monoclinic Ni3CuGaGe3 in Pm | r²SCAN+rVV10 | shear modulus: 57.3 GPa | Young's modulus: 151 GPa